First-principles data

We ran r2SCAN + T-matrix on a Gd(C) center in 3C-SiC (F4̄3m) (charge state +3, Gd relaxed off-center) (remark: not checked against measurements; the defect's scattering is probably a little low; a weak resonance can come from the cell's size) and found that its resonant phonon-scattering frequency is 2.5 THz.

When an unsupported (110) film with a thickness of 0.41 nm, made of Ir (Fm3̄m) (thickness of 3 atomic planes) is calculated with RPBE on rescaled r2SCAN geometries, the density of states at the Fermi level is 1.81 states/(eV atom).

When initially bare Si0.5Ge0.5(100), with buckled dimers (p(2×2)), after adsorbing 6.5 F per nm² (simulation cell with a 1.23 nm² cross-section parallel to the surface) is calculated with r2SCAN+rVV10 (remark: a rebuilt layer, which a real surface needn't reach; from a provisional projection; one random arrangement of the alloy), the mean F-Si ICOHP (added F bonded to 1 Si) is -8.40 eV and the mean F-Si bond order ICOBI (added F bonded to 1 Si) is 0.67.

When one H2 molecule in MgSiO₃ with an amorphous structure is calculated with transition-state theory on rev-vdW-DF2 on r2SCAN+rVV10 geometries (remark: not checked against measurements; a learned potential made the glass; uncertain by an order of magnitude or more; a real film may be far more permeable; in some cells counted from a lower form of the glass, or a lower path may be missing), the log10 of the permeability in mol/(m s Pa) (dilute gas, 25 °C, median over 5 cells) is -38.9, the log10 of the permeability in mol/(m s Pa) (dilute gas, 200 °C, median over 5 cells) is -29.6, the log10 of the permeability in mol/(m s Pa) (dilute gas, 400 °C, median over 5 cells) is -24.9 and the log10 of the permeability in mol/(m s Pa) (dilute gas, 900 °C, median over 5 cells) is -20.0.

We ran TASK on an O vacancy near the interface of amorphous HfO2 on amorphous InGa3Zn2O8 (0.7 Å into the amorphous InGa3Zn2O8 from interface 2) (remark: one site in one model; shallow levels aren't counted; a lower structure may be missing) and found that its stable charge across the gap of amorphous InGa3Zn2O8 is 2 e.

When the reaction O-H* + Ru(EtCp)2 → O-Ru(EtCp)* + EtCpH (Ru(EtCp)2 = bis(ethylcyclopentadienyl)ruthenium) at a full inhibitor layer of acetic acid (bound by AcOH + OH* → C2H3O2* + H2O; 5.4 per nm²) on amorphous Al₂O₃ with 7.2 OH/nm² (cell footprint 1.11 nm²) is calculated with optB88-vdW//r2SCAN+rVV10 (remark: not checked against measurements; from a constrained structure, not a true saddle; one patch of a glass that a learned potential made; the reference layer relaxed to a lower form; the slab has a lower form), the transition-state energy (relative to the separated reactants) is 4.99 eV and the shift of the transition-state energy by the inhibitor (inhibited less uninhibited surface, each at its best site) is 4.45 eV.

When CN adlayer on Si-terminated Mo₃Si(110) (1.35 nm² of surface per periodic cell) is calculated with r2SCAN+rVV10//rev-vdW-DF2 (remark: not checked against measurements; the surface itself rearranges; at best metastable in rev-vdW-DF2; may be far too high, as forms that rebuild the surface were set aside), the mean formation energy per adsorbate (13.3 per nm², against CH4(g), NH3(g) and H2(g)) is 3.29 eV.

We ran DFT-PBEsol on rock-salt MgO with 2 Be for Mg in 16 formula units (one quasi-random cell, (111) film clamped to the lattice of TiN, space group P1, pseudocubic axes a ≤ b ≤ c, single domain at 0 K and fixed strain) (remark: the same calculation in r2SCAN+rVV10 missed its lab check; r2SCAN+rVV10 misses the rise in permittivity seen in real (Be,Mg)O films) and found that its lowest principal static permittivity is 9.82, its middle principal static permittivity is 10.5 and its highest principal static permittivity is 11.0.

We ran HSE06 ΔSCF on r2SCAN geometries on a Zrᵢ center in monoclinic ZrO₂ (P2₁/c) (charge +2, atom: O with 4 Zr at 2.12 to 2.23 Å, 2.1 Å from the defect) (remark: such values missed their lab check) and found that its core-level O 1s binding-energy shift (relative to the same site in the perfect crystal) is 0.79 eV and its core-level O 1s binding-energy shift (relative to the mean over O's sites in the perfect crystal) is 0.54 eV.

We ran rev-vdW-DF2 on Ru(0001) slab with adsorbed atomic O and found that its net Bader charge on the adsorbate is -0.87 e, its work function change on adsorption (one adsorbate per 1.02 nm²) is 0.04 eV and its highest harmonic wavenumber of the adsorbate is 467 cm-1.

When an intermediate species in the vapor-phase ligand exchange of CuI with AlCl₃ producing CuCl and AlCl₂I (singlet state, after bond formation but before bond cleavage) is calculated with PW6B95-D3(BJ)//ωB97X-D3(BJ) (remark: not checked against measurements), the enthalpy at 298 K relative to the separated reactants is -151.9 kJ/mol.

When the reaction O-H* + HfI4 → O-HfI3* + HI at a full inhibitor layer of trimethoxy(propyl)silane (bound by Si(nPr)(OMe)3 + H* → SiC5H13O2* + CH4O; 2.5 per nm²), less one molecule per cell, on amorphous HfO₂ with 6.7 OH/nm² (1.19 nm² supercell, gas pressure 10 Pa) is calculated with transition-state theory on optB88-vdW//r2SCAN+rVV10 (remark: not checked against measurements; from a constrained structure, not a true saddle; one patch of a glass that a learned potential made; the constraint may raise the top; the true top may be higher; with estimated vibrations), the log10 of the net rate per site in s⁻¹, ignoring competing reactions (150 °C) is 0.5, the log10 of the net rate per site in s⁻¹, ignoring competing reactions (250 °C) is 2.6 and the log10 of the net rate per site in s⁻¹, ignoring competing reactions (350 °C) is 2.1.

When an O atom (of a hydroxyl; neighbours Ga at 1.85 Å (which has 4 O), In at 2.11 Å (6 O); H at 1.003 Å; 1.0 Å from the defect) at interstitial H (charge +1; as a hydroxyl; nearest metals Ga at 2.5 Å, Ga at 2.5 Å, In at 2.6 Å, Ga at 2.9 Å and Ga at 3.3 Å) in In-Ga-Zn oxide (amorphous, 1:2:1 metal atomic ratio) (convolved with a 1 eV broadening function, energies calibrated on the observed peak of ZnO) is calculated with r2SCAN with half a core hole (remark: such values missed their lab check; a learned potential made the glass), the onset of the O K-edge absorption (where the cross-section reaches 0.25 Mb) is 533.51 eV, the centroid of the O K-edge absorption (over 528 to 548 eV) is 540.69 eV, the peak energy of the O K-edge absorption (1st of 2 peaks) is 534.8 eV and the peak energy of the O K-edge absorption (2nd of 2 peaks) is 540.9 eV.

We ran PBEsol + Boltzmann transport with a constant mean free path on Bi₂Pd₃S₂ (C2/m) (r2SCAN-optimized geometry, lattice parameters a > b > c) (remark: not checked against measurements) and found that its transverse orbital magnetoresistance Δρ/ρ (averaged over three axes, with field times mean free path at 100 T nm) is 1.7 %, its transverse orbital magnetoresistance Δρ/ρ (averaged over three axes, with field times mean free path at 1000 T nm) is 49 %, its longitudinal orbital magnetoresistance Δρ/ρ (averaged over three axes, with field times mean free path at 100 T nm) is 0.80 % and its longitudinal orbital magnetoresistance Δρ/ρ (averaged over three axes, with field times mean free path at 1000 T nm) is 16 %.

We ran HSE06-D3(BJ)//r2SCAN+rVV10 with a ωB97M-V cluster correction on the etch step (*N)2(*NH)SiF + HF(g) + H2O(g) → (*N)2SiF2···*NH2 + H2O(g) (HF adding across the Si-N back bond (to *NH), with H2O as the proton's relay) on β-Si₃N₄(0001) with OH and NH coverages of 6.0 and 6.0 nm⁻² (computational cell spanning 1.50 nm² in the surface plane) (remark: r2SCAN+rVV10 missed its lab check on barriers; a higher saddle may lie on the way; a lower path may exist; the surface is metastable, as it has a lower form) and found that its activation barrier (from the adsorbed state) is 1.77 eV, its transition-state energy (relative to the separated reactants) is 0.72 eV and its reverse barrier (from the adsorbed products) is 0.84 eV.

We ran HISS on interstitial C near the SiO₂/4H-SiC interfaces on both polar faces (0.9 Å into the amorphous SiO2 from interface 1, the Si face, (0001), of 4H-SiC against SiO2, bonded to 1 C + 1 O + 1 Si at charge +2, bonded to 1 C + 2 Si at charge -2) (remark: one site in one model; the defect moves or rebonds away from this site; the same calculation in HSE06 missed its lab check) and found that its effective correlation energy U (charge +1) is 0.82 eV, its effective correlation energy U (charge 0) is 0.77 eV and its effective correlation energy U (charge -1) is 0.87 eV.

When the vapor-phase conversion of GeCl₄ and AlH₃ into GeHCl₃ and AlH₂Cl by exchange of ligands is calculated with CCSD(T)//ωB97X-D3(BJ) (remark: not checked against measurements; part of the path wasn't followed, so the barrier may be higher; its basis overbinds saddles with such heavy atoms, so the barrier is probably too low), the transition-state enthalpy at 298 K (relative to the separated reactants, singlet path) is -5.8 kJ/mol.

When H2O2 adsorbed on Si(100)-(2×1), with one NH2 and one H on each dimer, and every NH2 on the same side of the row (coverage 0.85 per nm², intact) is calculated with r2SCAN+rVV10 (remark: not checked against measurements; at best metastable, as a reacted form is lower in r2SCAN+rVV10), the adsorption energy (negative if bound) is -0.66 eV.

When gaseous OsS⁺ (sextet, cation of: osmium monosulfide) is calculated with r2SCAN-D4//ωB97X-D3(BJ) (remark: a ground state's spin is unsure), the electronic energy of the quartet relative to the sextet is 0.23 eV.

When the Σ11 (332)[1-10] symmetric tilt grain boundary in rock-salt MgO is calculated with DFT (r2SCAN), the radius of the largest interstitial hole, to the nearest nucleus is 2.01 Å.

We ran r2SCAN+rVV10 on an O atom (bonded to C, and to Si of the surface) of intact adsorbed COS on clean CoSi₂(111) with the surface stacking sequence Si/Co/Si (adsorption density 0.91 nm⁻²) (remark: at best metastable, as a reacted form is lower) and found that its bond length O-C is 1.31 Å, its bond length O-Si (to the surface) is 1.78 Å and its height above the adsorbate-free surface's top heavy atom is 1.6 Å.

When an isolated neutral Si–Xe atom pair (ΔE = E_pair − ΣE_atom, lowest electronic state identified) is calculated with scalar-relativistic ωB97M-V (remark: not checked against measurements), the interaction energy (0.25 Å apart) is 7986.8 eV, the interaction energy (0.3 Å apart) is 5332.1 eV, the interaction energy (0.35 Å apart) is 3669.8 eV, the interaction energy (0.4 Å apart) is 2582.9 eV, the interaction energy (0.45 Å apart) is 1874.7 eV and the interaction energy (0.5 Å apart) is 1402.2 eV.

We ran ωB97M-V//ωB97X-D3(BJ) on the gas-phase dissociation Al(NMe3)⁺ → Al⁺ + NMe3 (remark: not checked against measurements; unsure, as CCSD(T) disagrees) and found that its dissociation energy at 0 K is 1.83 eV.

When wurtzite-structure GaN containing 12.5 at.% zinc and 12.5 at.% hafnium relative to total cations (zero stress, single Ga₃₆Zn₆Hf₆N₄₈ SQS, homogeneous polarization switching via the nonpolar h-BN-like phase) is calculated with DFT (LDA) (remark: the same calculation in r2SCAN+rVV10 missed its lab check; real films switch at far lower fields), the intrinsic coercive field from the path's steepest slope (forward) is 25.5 MV/cm and the intrinsic coercive field from the path's steepest slope (backward) is 26.8 MV/cm.

When the P21/c monoclinic phase of ZrO₂ with Ge dopants occupying 6.25% of cation sites (stress-free, Zr₃₀Ge₂O₆₄ SQS supercell, one configuration) is calculated with r2SCAN+rVV10 (remark: not checked against measurements), the Hill bulk modulus is 210 GPa and the Hill shear modulus is 86 GPa.

We ran r2SCAN+rVV10//rev-vdW-DF2 on the reaction Ru(chd)(CO)3(g) + 3 [AlH(CH3)2]2(g) → RuAl6(s) + chd(g) + 3 CO(g) + 6 CH3(g) + 6 CH4(g) (chd: 1,3-cyclohexadiene) (remark: this method missed its lab check, putting depositions too far uphill) and found that its electronic reaction energy is 8.21 eV, its reaction free energy with each gas at 1 bar (200 °C) is 0.53 eV, its reaction free energy with each gas at 1 bar (300 °C) is -0.97 eV and its reaction free energy with each gas at 1 bar (400 °C) is -2.45 eV.

We ran DFT (r2SCAN) on an unsupported (100) film with a thickness of 1.14 nm, made of Rh (Fm3̄m) (thickness 6 ML, temperature 300 K, current direction [001]) (remark: not checked against measurements) and found that its ballistic conductance per width is 27.8 G₀/nm, its ballistic conductance per cross-sectional area is 1.88 ×10¹⁵ S/m², its ratio to the bulk's ballistic conductance per area is 0.793 and its ratio to the bulk's conductivity (at the same constant relaxation time) is 0.617.

When an O atom (of a hydroxyl; neighbours Ga at 1.97 Å (which has 5 O), Ga at 2.09 Å (5 O), Zn at 2.35 Å (5 O); H at 0.971 Å; 0.97 Å from the defect) at interstitial H (charge -1; as a hydroxyl; nearest metals Ga at 2.5 Å, Ga at 2.5 Å, Ga at 2.8 Å, Ga at 2.9 Å and In at 3.0 Å) in glassy InGaZnO₄ is calculated with HSE06 on r2SCAN geometries (remark: such values missed their lab check; a learned potential made the glass; metals trap two of the electrons, and in HSE06 such forms are almost never as stable as charge +1; includes a lasting rearrangement of the glass), the quadrupole coupling C_Q of ¹⁷O is -6.62 MHz and the field-gradient asymmetry η is 0.26.

When an isolated pair of neutral P and Fe atoms (lowest electronic state found, spin-unrestricted) is calculated with scalar-relativistic r2SCAN, the expectation value of S² (0.5 Å apart) is 3.75, the expectation value of S² (0.6 Å apart) is 0.76, the expectation value of S² (0.7 Å apart) is 3.76, the expectation value of S² (0.8 Å apart) is 3.76, the expectation value of S² (0.9 Å apart) is 0.77 and the expectation value of S² (1 Å apart) is 0.78.

When the recoil ejection of MoO from the surface of monolayer of MoS2, then modified (S replaced by O: 2.9 per nm²) (kick along the outward normal to the group MoO as a whole with ligands that it shared with its neighbours, which has 4 Mo-S, 1 Mo-O and 2 O-Mo bonds to the surface and whose Mo lies 1.66 Å below the highest atom, 1.40 nm² cell at 0 K) is calculated with r2SCAN molecular dynamics (remark: not checked against measurements), the outward kinetic energy left to the MoO2 once it has escaped (estimated after a recoil of 19.29 eV) is 0.88 eV and the outward kinetic energy left to the MoO2 once it has escaped (estimated after a recoil of 21.84 eV) is 3.84 eV.

We ran DFT-PBEsol on substitutional P on the Al sublattice at the Σ9 (221)/[11̄0] STGB in CsCl-type NiAl (one impurity atom per 0.74 nm²) (remark: not checked against measurements; the cut leaves faces that lie above the crystal's plain ones) and found that its Rice-Wang change in the work of separation per solute atom (negative if embrittling) (solute at its most stable site on either fracture surface) is -1.05 eV.

When the aqueous equilibrium [HfCl2(H2O)5]²⁺ + Cl⁻ ⇌ [HfCl3(H2O)5]⁺ is calculated with DLPNO-CCSD(T)/CBS//B3LYP-D4 plus ωB97M-V/SMD solvation with no outer waters (remark: the same calculation in ωB97M-V/SMD missed its lab check; the method's mean absolute error on like measurements is 9.5 log units), the log10 of the binding constant at 25 °C is 6.9.